When N diffusion along the (11-24)[1-100] symmetric tilt grain boundary in hcp Ru is calculated with RPBE (remark: the same calculation in r2SCAN missed its lab check), the energy of substitutional N above the most favourable N configuration there is 0.92 eV and the energy of N in the interstitial position above its ground-state configuration there is 0.00 eV.
When a Ga atom (bonded to 4 O; to 5 O without the defect; 2.48 Å from the defect) at interstitial H (charge -1; as a hydroxyl; nearest metals Ga at 2.5 Å, Zn at 2.5 Å, Ga at 2.5 Å, Ga at 2.5 Å and Ga at 2.7 Å) in amorphous In-Ga-Zn oxide (In:Ga:Zn = 1:4:1) is calculated with DFT (r2SCAN) (remark: such values missed their lab check; a learned potential made the glass; metals trap two of the electrons, and in HSE06 such forms are almost never as stable as charge +1; includes a lasting rearrangement of the glass), the ⁷¹Ga quadrupolar coupling constant C_Q is -29.2 MHz and the electric field gradient asymmetry parameter is 0.56.